DFT results

| compound | symmetry | system | theory | remark | result |
|---|---|---|---|---|---|
| tetragonal NiNb<sub>2</sub>O<sub>6</sub> | P4<sub>2</sub>/mnm | - | PBEsol | - | E<sub>f</sub> -2.27 eV atom⁻¹ |
| tetragonal Zr<sub>4</sub>Ta<sub>4</sub>TeSe<sub>3</sub> | I4mm | - | r²SCAN+D3(BJ) | - | E<sub>f</sub> -0.84 eV atom⁻¹ |
| rhombohedral B<sub>5</sub>P<sub>2</sub>Bi<sub>2</sub>Sb | R3m | (11-20) biaxial strain, ε = -3.6% | r²SCAN+D3(BJ) | - | energy difference ΔE with respect to the unstrained lattice 38.58 meV/atom; mean in-plane stress σ<sub>∥</sub> (positive = tensile) -10.99 GPa |
| orthorhombic CsYHgSe<sub>3</sub> | Cmcm | +0.75% uniaxial strain parallel to [010] | TASK | doubtful | reciprocal of the direction-averaged inverse hole effective mass 0.593 mₑ |
| CoFe4Ni3 | C2 | - | PBEsol | - | average volume per atom 10.8 Å³/atom |
| tetragonal Cd<sub>4</sub>MgSe<sub>5</sub> | I-4 | - | HSE06 | - | theoretical density 5.073 g/cm^3; mean nearest-neighbor separation 2.617 Å; a-axis lattice constant 9.654 Å; length of lattice vector c 6.103 Å; average Mg-site bond length (4 nearest neighbors) 2.576 Å |
| monoclinic C<sub>2</sub>H<sub>6</sub>Se<sub>6</sub> | P2<sub>1</sub>/c | -1.5% uniaxial strain parallel to [010] | rVV10 | - | average volume per atom 18.2 Å³/atom |
| sodium tin bromide | P2₁ | - | B1WC | - | calculated energy gap 3.09 eV |
| Sn4PbHgSe6 | C2/m | - | LDA | - | DOS near E<sub>F</sub> (about ±0.4 eV) 0.270 states/eV per atom |
| monoclinic MgCrMoO<sub>6</sub> | Cm | - | PBEsol | - | DOS near E<sub>F</sub> (about ±0.2 eV) 0.336 states/eV per atom; near-E<sub>F</sub> spin polarization 83.54 %; largest local spin magnetic moment μ<sub>spin</sub> 1.495 Bohr magnetons |
| rhombohedral AgTmSe<sub>2</sub> | R-3m | using the NaTmSe<sub>2</sub> cell parameters | PBEsol | - | DOS near E<sub>F</sub> (about ±0.2 eV) 2.502 states/eV per atom; ⟨v<sub>F</sub>⟩ 0.760 10⁵ m/s; near-E<sub>F</sub> spin polarization -83.34 %; largest local spin magnetic moment μ<sub>spin</sub> 1.504 Bohr magnetons |
| orthorhombic Mo<sub>5</sub>Cr<sub>3</sub> | Cmmm | - | PBEsol | - | E<sub>f</sub> 0.07 eV atom⁻¹ |
| orthorhombic SiZr<sub>2</sub>N | Immm | - | r2SCAN | - | E<sub>f</sub> -0.63 eV atom⁻¹ |
| Sr2Zr3O8 | C2/m | at 8 GPa | r²SCAN+D3(BJ)-ATM | - | reciprocal of the direction-averaged inverse hole effective mass 2.014 mₑ |
| rhombohedral Cu<sub>3</sub>Ag<sub>3</sub>In<sub>2</sub> | R-3m | (10-10) biaxial strain, ε = +3% | r2SCAN | doubtful | energy difference ΔE with respect to the unstrained lattice 6.044 meV/atom |
| rhombohedral Si<sub>4</sub>CSn<sub>3</sub> | R3m | - | SevenNet-0 (machine-learned potential) | - | Voigt–Reuss–Hill shear modulus 10.43 GPa; Young's modulus (Voigt–Reuss–Hill average) 29.42 GPa; c<sub>11</sub> 54.39 GPa; c<sub>12</sub> 46.74 GPa; c<sub>13</sub> 51.24 GPa; c<sub>33</sub> 125.5 GPa |